DFT results

4H-SiC (P63mc) with In on 0.781% of the C sites (3.8×10²⁰ cm⁻³), periodic array of neutral dopants, site beside 4 Si (hexagonal), at the undoped r2SCAN lattice, site symmetry 3m, no spin-orbit coupling; TASK on r2SCAN geometries (remark: not checked against measurements; another form is close in energy, and other methods may prefer it); calculated mean energy of the lowest minority-spin In p level in the gap (above the valence band edge) 1.24 eV; calculated bottom of the lowest minority-spin In p level in the gap (above the valence band edge) 1.21 eV; calculated top of the lowest minority-spin In p level in the gap (above the valence band edge) 1.26 eV; filling of the lowest minority-spin In p level in the gap 100 %; share on In of the lowest minority-spin In p level in the gap 31 %